Computed values

compound & space group & case & functional & remark & surface energy per unit area [J/m^2] \\
\hline
(114)-oriented Fe5SiB2 surface & I4/mcm & - & r2SCAN & - & 2.5 \\
Lu5Ge3 & P63/mcm & (10-12) surface & r2SCAN & - & 1.3 \\
(103)-oriented CuZrSiP surface & P4/nmm & - & r2SCAN & - & 1.7 \\
BiCuOTe (bismuth copper oxytelluride) & P4/nmm & (101) surface plane & PBEsol & - & 0.4 \\
BaZnO2 (barium zincate) & P3121 & (11-22) surface plane & r2SCAN & - & 0.9 \\
(21-31)-oriented FeScGe surface & P-62m & - & r2SCAN & - & 1.6 \\
(010)-oriented Co7Fe3 surface & C2/m & - & r2SCAN & - & 2.5 \\
(110)-oriented GaGeO3 surface & P21/c & - & r2SCAN & perhaps lowered by a distortion & 0.5 \\
(40-1)-oriented ZrY5N6 surface & C2/m & - & r2SCAN & - & 1.6 \\
(001)-oriented InCu6Ge surface & Pmm2 & - & r2SCAN+rVV10 & - & 1.3 \\
BaAlGe & P-6m2 & (11-22) surface & r2SCAN & - & 0.7 \\
(112)-oriented Hg3Ca5 surface & I4/mcm & - & r2SCAN & - & 0.6 \\
(115)-oriented GaTi2Ge3 surface & Amm2 & - & r2SCAN & - & 1.4 \\
TiNb2C2 & C2/c & (131) surface & r2SCAN & - & 2.1 \\
(10-10)-oriented Sc3ZnN2 surface & P63/mmc & - & r2SCAN & - & 1.2 \\
(104)-oriented Pd2PrAs2 surface & I4/mmm & - & r2SCAN & - & 0.8 \\